Simulation summary

formula & system & method & remark & per-cell infrared absorption intensity for light polarized normal to the surface [km/mol] \\
\hline
α-quartz SiO$_{2}$(0001) with 9.7 geminal SiOH/nm² & band of the antisymmetric Si-O stretch of O bonded to two Si (one mode per cell) at the reacting site after the step O-H* + SiMe3(NMe2) → O-SiMe3* + HNMe2, 1.4 nm² supercell & GGA-PBEsol & not checked against measurements; the product may have lower forms & 200 \\